Calculated properties

[one-shot HSE06 on r2SCAN+rVV10 orbitals and geometries] substrate-free ZrO2 film 6 cation layers thick, cut parallel to the (001) plane of the antipolar Pbca crystal, H2O adsorbed on both surfaces at 2 per 53 Å² each, indexed to lattice parameters 10.1, 5.3 and 5.1 Å (remark: not checked against measurements): energy with respect to the bulk monoclinic (P21/c) phase and isolated H2O at 0 K = 172.6 meV per cation, parent-crystal ΔE vs. bulk monoclinic (P21/c) = 54.5 meV per cation